Calculated properties

[LDA] orthorhombic CuC₄N₃ (space group Ima2) (remark: doubtful): conduction-band effective mass = 2.25 m_e
[LAK] rhombohedral Sr₂AgAs (space group R3̄m): conduction-band effective mass = 0.30 m_e
[r2SCAN] trigonal MgSnS₂ (space group P3m1) (remark: doubtful): conduction-band effective mass = 0.57 m_e
[PBEsol] Sr2PdO4 (space group Cmmm): conduction-band effective mass = 1.77 m_e
[PBEsol] tetragonal GaAl₂P₂Sb (space group I4̄m2): conduction-band effective mass = 0.36 m_e
[HISS] In4AlAs3Sb2 (space group Imm2): conduction-band effective mass = 0.06 m_e
[PBEsol] tetragonal GaAsS₄ (space group I4̄): conduction-band effective mass = 0.68 m_e
[LAK] SnSiO4 (space group C2221): conduction-band effective mass = 0.51 m_e